HfO$_{4}$Zr (space group Pc), complex formed by an O-site vacancy and W at the Hf position (VO–WHf), polar orthorhombic phase, Hf and Zr in alternate (001) planes, charge +1, spin 1/2, on the O site with 2 Hf and 2 Zr at a mean 2.19 Å, about C1 symmetry, nucleus: Zr with 6 O at 2.06 to 2.23 Å, 3.41 Å from the atom with the most spin / HSE06 / atomic spin population (Voronoi partitioning): -0.031 electrons / s-orbital spin population in the atom's PAW sphere: -0.003 electrons / atomic p spin population ρ$_{p}$ (PAW sphere): -0.001 electrons / d contribution to the site's PAW-sphere spin magnetisation: -0.012 electrons
4H-CSi, complex formed by Ge at the Si position and B at the C position (GeSi–BC), 4H polytype, charge 0, spin 1/2, on the hexagonal site of Si and the quasi-cubic site of C, about C1 symmetry, nucleus: Si with 4 C at 1.88 to 1.89 Å, 4.81 Å from the atom with the most spin / HSE06 / atomic spin population (Voronoi partitioning): 0.011 electrons / s-orbital spin population in the atom's PAW sphere: -0.001 electrons / atomic p spin population ρ$_{p}$ (PAW sphere): 0.005 electrons / d contribution to the site's PAW-sphere spin magnetisation: 0.006 electrons
HfO$_{2}$ (space group Pca2$_{1}$), complex formed by N at the O position and N at the O position (NO–NO), charge +1, spin 1/2, on the O site with 3 Hf at a mean 2.10 Å and the O site with 3 Hf at a mean 2.10 Å, about C1 symmetry, nucleus: Hf with 5 O at 2.03 to 2.19 Å and 2 N at 2.05 to 2.19 Å, 2.05 Å from the atom with the most spin / DD-PBE0 on HSE06 geometries (remark: the electron may be partly the host's own) / atomic spin population (Voronoi partitioning): -0.002 electrons
2H-AlN, complex formed by S at the N position and Ge at the Al position (SN–GeAl), charge -1, spin 1/2, about Cs symmetry, nucleus: Al with 4 N at 1.86 to 1.91 Å, 4.79 Å from the atom with the most spin, mean of 3 alike / PBEsol on HSE06 geometries / atomic spin population (Voronoi partitioning): 0.006 electrons
diamond cubic Si (space group Fd-3m), complex formed by a Mn interstitial and substitutional Au (Mn$_{i}$–Au$_{Si}$), charge 0, spin 2, about Cs symmetry, nucleus: Si with 3 Si at 2.33 to 2.38 Å, 1 Au at 2.44 Å and 1 Mn at 2.77 Å, 2.77 Å from the atom with the most spin / DD-PBE0 on HSE06 geometries (remark: sensitive to the k-mesh) / atomic spin population (Voronoi partitioning): 0.073 electrons
zinc-blende InP (space group F-43m), Ga on P's site, charge -1, spin 1/2, about C1 symmetry, nucleus: P with 4 In at 2.56 to 2.57 Å, 4.24 Å from the atom with the most spin / r2SCAN on HSE06 geometries / atomic spin population (Voronoi partitioning): 0.057 electrons
A-La$_{2}$O$_{3}$, complex formed by N at the O position and Al at the La position (NO–AlLa), charge +2, spin 1/2, on the O site with 4 La at a mean 2.39 Å, about C1 symmetry, nucleus: La with 6 O at 2.31 to 2.70 Å and 1 N at 2.65 Å, 2.65 Å from the atom with the most spin / HSE06 / atomic spin population (Voronoi partitioning): 0.002 electrons / atomic p spin population ρ$_{p}$ (PAW sphere): 0.001 electrons / f-orbital spin population in the atom's PAW sphere: 0.001 electrons
α-quartz O$_{2}$Si (space group P3$_{2}$21), complex formed by Sn at the Si position and As at the Si position (SnSi–AsSi), charge 0, spin 1/2, about C1 symmetry, nucleus: Si with 4 O at 1.60 to 1.63 Å, 3.18 Å from the atom with the most spin / r2SCAN on HSE06 geometries (remark: this charge is never the stable one) / atomic spin population (Voronoi partitioning): 0.008 electrons
HfSiO4 (space group I41/amd), N on O's site next to P on Si's site, charge -1, spin 1/2, about C1 symmetry, nucleus: O with 1 Si at 1.61 Å and 2 Hf at 2.18 to 2.19 Å, 2.19 Å from the atom with the most spin, the higher in isotropic coupling's size of 2 such / r2SCAN on HSE06 geometries (remark: this charge is never the stable one) / atomic spin population (Voronoi partitioning): 0.035 electrons
rutile O$_{2}$Sn, complex formed by Nb at the Sn position and In at the Sn position (NbSn–InSn), charge +1, spin 1/2, about Cs symmetry, nucleus: Sn with 6 O at 2.05 to 2.11 Å, 4.9 Å from the atom with the most spin, mean of 2 alike / PBEsol on HSE06 geometries / atomic spin population (Voronoi partitioning): -0.001 electrons
alpha-Al$_{2}$O$_{3}$, complex formed by Hf at the Al position and F at the O position (HfAl–FO), charge +1, spin 1/2, about C1 symmetry, nucleus: Al with 5 O at 1.77 to 2.03 Å, 2.8 Å from the atom with the most spin / DD-PBE0 on HSE06 geometries / atomic spin population (Voronoi partitioning): 0.120 electrons
cubic O$_{3}$Y$_{2}$ (space group Ia-3), complex formed by N at the O position and Ge at the Y position (NO–GeY), charge -1, spin 1/2, on the Y site with 6 O at a mean 2.28 Å, about C1 symmetry, nucleus: Y with 5 O at 2.24 to 2.35 Å and 1 N at 2.30 Å, 3.64 Å from the atom with the most spin / r2SCAN on HSE06 geometries (remark: this charge is never the stable one) / atomic spin population (Voronoi partitioning): 0.018 electrons
zinc-blende GaP (space group F-43m), Zr on Ga's site, charge -1, spin 1, about Td symmetry, nucleus: P with 4 Ga at 2.35 to 2.37 Å, 4.53 Å from the atom with the most spin, mean of 12 alike / PBEsol on HSE06 geometries (remark: a mean over unlike nuclei or directions) / atomic spin population (Voronoi partitioning): 0.011 electrons
β-gallium sesquioxide (space group C2/m), Tc atom occupying a Ga lattice site, charge +3, spin 1/2, on the Ga site with 4 O at a mean 1.84 Å, about Cs symmetry, nucleus: Tc with 4 O at 1.73 to 1.76 Å, part of the defect and with the most spin / PBEsol on HSE06 geometries / atomic spin population (Voronoi partitioning): 0.624 electrons
zinc-blende SiGe (space group F-43m), Zn on Si's site, an ordered alloy, charge 0, spin 1, about C3v symmetry, nucleus: Ge with 4 Si at 2.40 to 2.41 Å, 3.91 Å from the atom with the most spin, mean of 6 alike / HSE06 (remark: probably depends on the cell's size) / atomic spin population (Voronoi partitioning): 0.029 electrons / s-orbital spin population in the atom's PAW sphere: 0.001 electrons / atomic p spin population ρ$_{p}$ (PAW sphere): 0.019 electrons / d contribution to the site's PAW-sphere spin magnetisation: 0.001 electrons
β-Si3N4 (space group P63/m), Si on N's site next to Si on N's site, charge +1, spin 1/2, on the N site with 3 Si at a mean 1.73 Å and the N site with 3 Si at a mean 1.73 Å, about C3 symmetry, nucleus: Si with 4 Si at 2.20 to 2.43 Å, part of the defect and with the most spin / r2SCAN on HSE06 geometries (remark: this charge is never the stable one) / atomic spin population (Voronoi partitioning): 0.306 electrons